Calculated properties

thermal ALD of TiSi2 on Si/Ti-terminated C54-TiSi2(131) (axes a < b < c) from Ti(N(CH3)2)3Cp, then Si2Cl6, then H2, doses: 10 Pa for 2 s then 100 Pa for 10 s then 100 Pa for 10 s, with 5 s purges / a mean-field microkinetic model on rev-vdW-DF2 (worse than guessing on published processes) (remark: this model missed its lab check; the precursor already loosens a ligand as it lands; the model has no sink for the precursor's carbon, so any that stays limits growth; saturation is unsure, as dense layers rebuild the surface; no growth of TiSi2, with solid TiN favoured; that may be false, as this functional puts deposition too far uphill) / net number of Si atoms deposited per unit area per cycle at 100 °C: 0.00 atoms/nm² / net number of Ti atoms deposited per unit area per cycle at 100 °C: 0.00 atoms/nm² / net number of Si atoms deposited per unit area per cycle at 200 °C: 0.00 atoms/nm² / net number of Ti atoms deposited per unit area per cycle at 200 °C: 0.00 atoms/nm² / net number of Si atoms deposited per unit area per cycle at 300 °C: 0.00 atoms/nm² / net number of Ti atoms deposited per unit area per cycle at 300 °C: 0.023 atoms/nm²
ordered Hf0.5Zr0.5O2 (Pc), vacancy–aluminum complex (V_O–Al_Zr), polar orthorhombic phase, Hf and Zr in alternate (001) planes, charge 0, spin 1/2, on the O site with 2 Hf and 2 Zr at a mean 2.19 Å, about C1 symmetry, nucleus: O with 2 Hf at 2.14 to 2.23 Å and 2 Zr at 2.16 to 2.24 Å, 2.24 Å from the atom with the most spin / DFT-HSE06 / local p-channel spin population (PAW-sphere projection): 0.010 electrons
TiN/o-Hf0.5Zr0.5O2/TiN stack in short circuit ((001)-oriented Pca2_1 film, Ti-terminated (111) electrodes), 8 cation planes thick, ordered alloy, rock-salt TiN strained to fit the film, abrupt single-domain model, polarization counted from cubic fluorite, with 1/2 O added for each outermost cation at its top interface / RPBE on r²SCAN+rVV10 geometries (remark: not checked against measurements; electrons in the film probably pin an interface's barrier; such voltages were far off in lab checks, mostly with the wrong sign) / built-in potential difference at zero D field (electron SBH, top minus bottom): 0.02 V
Sc at the Σ7 (321)[-111] symmetric tilt grain boundary in bcc Mo, substituting for Mo, 1.08 solute atoms per nm² / r²SCAN + Landauer transport (remark: this method missed its lab check on pure metals' clean boundaries; may not be converged) / RA_doped − RA_clean: 0.091 fΩ m² / resistance-area product: 0.857 fΩ m² / average electron reflection coefficient: 50.5 % / Landauer–Büttiker conductance per unit area: 0.5896 ×10¹⁵ S/m²
monoclinic HfO2 (P21/c), Mg on Hf's site next to interstitial H, net spin 0 μB at charge +1 and 1 μB at charge 0 / HISS (remark: one charge is never the lowest (negative U); this method missed its lab check) / donor level (+/0) above Ev: 1.95 eV / donor level (+/0) below Ec: 4.62 eV
amorphous In-Zn oxide (In:Zn = 1:5), O atom (neighbours Zn at 1.94 Å (which has 4 O), Zn at 2.02 Å (4 O), In at 2.11 Å (5 O), In at 2.31 Å (5 O); 2.4 Å from the defect) at an O vacancy (charge +2; the missing O was bonded to 2 In and 2 Zn; nearest metals Zn at 2.3 Å, Zn at 2.4 Å, In at 2.4 Å, In at 2.7 Å and Zn at 2.9 Å) / LAK on r²SCAN geometries (remark: such values missed their lab check; a learned potential made the glass) / electric quadrupole coupling constant C_Q of the O-17 nucleus: -1.76 MHz / EFG tensor asymmetry: 0.20
gaseous PtF, name: platinum monofluoride / binary-encounter-Bethe (BEB) theory on G0W0 levels//ωB97X-D3(BJ) (remark: not checked against measurements) / total ionisation cross section σ_ion for 10 eV electrons: 0.0163 Å² / total ionisation cross section σ_ion for 12 eV electrons: 0.677 Å² / total ionisation cross section σ_ion for 15 eV electrons: 1.85 Å² / total ionisation cross section σ_ion for 20 eV electrons: 3.76 Å² / total ionisation cross section σ_ion for 30 eV electrons: 6.14 Å² / total ionisation cross section σ_ion for 50 eV electrons: 8.07 Å²
zinc-blende InP (F-43m), Cr on In's site, neutral, 3 unpaired electrons, 1e20 defects/cm³ / r²SCAN + T-matrix and Boltzmann transport (remark: this method missed its lab check; leaves out scattering by the defect's spin or reorientation; rough, as its electronic state depends on the k-points) / average phonon-defect relaxation rate 1/τ at 0.5 THz, mass mismatch only: 0.015 ns⁻¹ / average phonon-defect relaxation rate 1/τ at 1 THz, mass mismatch only: 0.29 ns⁻¹ / average phonon-defect relaxation rate 1/τ at 1.5 THz, mass mismatch only: 2.2 ns⁻¹ / average phonon-defect relaxation rate 1/τ at 2 THz, mass mismatch only: 13 ns⁻¹ / average phonon-defect relaxation rate 1/τ at 3 THz, mass mismatch only: 59 ns⁻¹
diffusion of the Ta vacancy along the Σ13 (31-40) twin boundary in WC-type TaN / DFT-r2SCAN (remark: not checked against measurements) / migration barrier along [0001]: 1.15 eV / migration barrier along [5-720]: 3.96 eV / lowest-direction migration energy relative to bulk: -0.90 eV / migration barrier in the easiest direction minus the bulk's, plus the segregation energy: -2.00 eV
cubic In2O3, gallium–carbon complex (Ga_In–C_O), charge +3, spin 1/2, on the In site with 6 O at a mean 2.19 Å, about C1 symmetry, nucleus: C with 2 O at 1.27 Å and 1 Ga at 1.91 Å, part of the defect, 4.35 Å from the atom with the most spin / r²SCAN on HSE06 geometries (remark: probably depends on the cell's size) / Voronoi atomic spin population ρ: 0.025 electrons
vapor-phase conversion of Ga(C2H5)3 and SiCl(CH3)3 into Ga(C2H5)2Cl and Si(CH2CH3)(CH3)3 by exchange of ligands / ωB97M-V//ωB97X-D3(BJ) (remark: not checked against measurements) / enthalpy of reaction at 298 K: -43.4 kJ mol⁻¹ / ΔG of reaction at 100 °C and 1 bar: -46.0 kJ mol⁻¹ / ΔG of reaction at 200 °C and 1 bar: -46.8 kJ mol⁻¹ / ΔG of reaction at 300 °C and 1 bar: -47.7 kJ mol⁻¹ / ΔG of reaction at 400 °C and 1 bar: -48.6 kJ mol⁻¹
bare Co(0001) surface, band of the Mo-O stretch of O bonded to Co and Mo (one mode per cell) at the reacting site after the step MoO2Cl2 → MoO2Cl* + Cl*, 0.8 nm² supercell / DFT-PBEsol (remark: the product may have lower forms) / average length of the bonds undergoing the stretching vibration: 1.768 Å